crystal  space group  system  functional  remark  E_surf [J/m^2]
Cr1 V4 W3  #123  (110) surface, 8.5 Å thick film  PBEsol  -  3.13
Pt7Ag5  C2/m  (001) surface, 13.7 Å film  LDA  doubtful: it includes the strain energy of another functional's geometry  1.90
Ca2 Cd1 O3  #164  (10-10) surface, 8.8 Å thick film  rSCAN  doubtful: it includes the strain energy of another functional's geometry  1.98
Ru3 W1  #139  (100) surface, 3.8 Å thick film  HSE06  doubtful: it includes the strain energy of another functional's geometry  3.25
Ag3 Pt1  #139  (100) surface, 6.1 Å thick film  vdW-DF3-opt1  doubtful: it includes the strain energy of another functional's geometry  1.45
Ge2 Mn2 Yb1  #139  (100) surface, 7.8 Å thick film  mBEEF  doubtful: it includes the strain energy of another functional's geometry  1.49
AgCu4  C2/m  (001) surface, 8.2 Å film  r2SCAN  -  1.75
HfV3C4  R-3m  (11-20) surface, 6.0 Å film  r2SCAN  -  3.07